Calculated properties

Be₂Am₂GeO₇ in P4̄2₁m by DFT (r2SCAN) (remark: One compound that might be among its lowest competing phases, Am2Ge2O7 (structure by analogy, space group P-1, with 132 atoms in its primitive cell), went uncalculated, so the energy above the hull may be too low) => formation energy relative to the convex hull 0.0 meV atom⁻¹
Na₃AmCl₆ in R3 by r²SCAN+rVV10 => average partial charge on sodium by Bader partitioning 0.88 e, average partial charge on americium by Bader partitioning 2.02 e, average partial charge on chlorine by Bader partitioning -0.78 e
YRh2IrC in P4/mmm by DFT (r2SCAN) => mean Y Bader volume 13.0 Å3, mean Rh Bader volume 16.6 Å3, mean Ir Bader volume 18.6 Å3, mean C Bader volume 7.6 Å3
PdVF₆ in P1̄ by r²SCAN+U => average electron effective mass 4.70 m0
Sc₂NbGa₃ in Cmmm by DFT (r2SCAN) => average partial charge on scandium by Bader partitioning 1.35 e, average partial charge on niobium by Bader partitioning 0.33 e, average partial charge on gallium by Bader partitioning -1.01 e
2H-AgGaO₂ in P6₃/mmc by GW (G0W0 from r²SCAN) => computed electronic band gap 2.21 eV [experiment: AgGaO2 (β, cristobalite type): band gap 2.18 eV]
Na2RuOsO6 in P21/c by DFT (r2SCAN) => ⟨μ_spin(Ru)⟩ including induced moments 2.02 Bohr magnetons, ⟨μ_spin(Os)⟩ including induced moments 2.02 Bohr magnetons
SrPt5Au7 in Imm2 by DFT (r2SCAN) => orbital-resolved DOS at EF for Sr 4d (eV⁻¹ per Sr atom) 0.13, orbital-resolved DOS at EF for Pt 5d (eV⁻¹ per Pt atom) 0.64, orbital-resolved DOS at EF for Au 5d (eV⁻¹ per Au atom) 0.13
Sr₂ScTaO₆ in P2₁/c by DFT (r2SCAN) => elastic tensor component C11 283 GPa, elastic tensor component C12 109 GPa, elastic tensor component C13 113 GPa, elastic tensor component C22 284 GPa, elastic tensor component C23 90.9 GPa, elastic tensor component C33 290 GPa
C₁₀H₁₃NO₂S in P1̄ by r²SCAN+rVV10 => computed Eg (direct) 4.26 eV
Ag₂Au₈Ge in P4/mmm by DFT (r2SCAN) => imaginary part of the interband dielectric function at 0.5 eV 80, imaginary part of the interband dielectric function at 0.75 eV 45, imaginary part of the interband dielectric function at 1 eV 28, imaginary part of the interband dielectric function at 1.25 eV 17, imaginary part of the interband dielectric function at 1.5 eV 9.3, imaginary part of the interband dielectric function at 2 eV 5.0
La₇C₂Bi₃ in Cmmm by r²SCAN+rVV10 (remark: elastically unstable) => elastic tensor component C44 -6.0 GPa, elastic tensor component C55 32.4 GPa, elastic tensor component C66 35.2 GPa